α-cristobalite SiO2(101) surface with 4.9 single silanol groups per nm², band of the antisymmetric deformation of CH3 bonded to In (4 modes per cell) at the reacting site after the step O-H* + InMe3 → O-InMe2* + CH4, 1.6 nm² cell by DFT (PBEsol) (remark: not checked against measurements; the product may have lower forms) -> infrared intensity per cell for polarization perpendicular to the surface 3.6 km/mol